Simulation summary

Formula	System	Functional	Remark	Result
B on Si's site with added H near the interface of pseudomorphic Si0.75Ge0.25 on Si(001)	3.4 Å into the Si from interface 1	HSE06 hybrid DFT	one site in one model; one charge is only metastable; the passivant doesn't stay bonded at the defect; this method missed its lab check	transition level above valence band of Si0.75Ge0.25 (0/-1) 1.68 eV; transition level above valence band of Si0.75Ge0.25 (0/-2) 1.07 eV
V_Si near the SiO$_2$/Si$_{0.75}$Ge$_{0.25}$(001) interface (Si$_{0.75}$Ge$_{0.25}$ pseudomorphic to Si)	3.5 Å into the Si0.75Ge0.25 from interface 1, at a site bonded to 1 Ge + 3 Si	TASK	one site in one model; one charge is only metastable; the defect moves or rebonds away from this site; a nearby site is lower; a lower state of another sort isn't counted; includes a wider rearrangement of the stack; the same calculation in HSE06 missed its lab check	transition level above valence band of Si0.75Ge0.25 (+2/0) -0.30 eV
an O vacancy with added N near the interface of HfO2/SiO2 on Si0.75Ge0.25(001) strained to Si	0.1 Å into the amorphous SiO2 from interface 1, the upper (001) face of Si0.75Ge0.25 against SiO2	r2SCAN meta-GGA	one site in one model; one charge is only metastable; the same calculation in HSE06 missed its lab check	transition level above valence band of Si0.75Ge0.25 (+1/0) -0.88 eV